Simulation summary

rev-vdW-DF2 predicts that F loss from Ta(NH3)F3* to give Ta(NH3)F2* and F* on the N-terminated (10-11) facet of epsilon-TaN (remark: the barrier may be too low, as DFT didn't follow the whole path) has a d(Ta–F) at the transition state for the bond being cleaved of 2.72 Å, a TS imaginary mode frequency with a frozen slab (absolute value) of 54 cm^-1, a Q_ads^TS (Bader, net) of -0.36 e and a zero-point energy contribution to the forward activation barrier of -0.03 eV.
rev-vdW-DF2 gives surface decomposition of TaF2* to TaF* + F* on the Al termination of Al3Ta(110) (remark: DFT didn't follow the whole path) a d(Ta–F) at the transition state for the bond being cleaved of 2.77 Å, a TS imaginary mode frequency with a frozen slab (absolute value) of 61 cm^-1, a Q_ads^TS (Bader, net) of -1.31 e and a zero-point energy contribution to the forward activation barrier of -0.02 eV.
rev-vdW-DF2 gives the reaction TaF5* + SiI3* → TaF4* + SiFI3* on Si-terminated TaSi2(10-12) (remark: further bonds break past the saddle) a d(Ta–F) at the transition state for the bond being cleaved of 2.20 Å, a F-Si separation at the saddle point for the nascent bond of 2.12 Å, a TS imaginary mode frequency with a frozen slab (absolute value) of 159 cm^-1, a Q_ads^TS (Bader, net) of -0.58 e and a zero-point energy contribution to the forward activation barrier of -0.01 eV.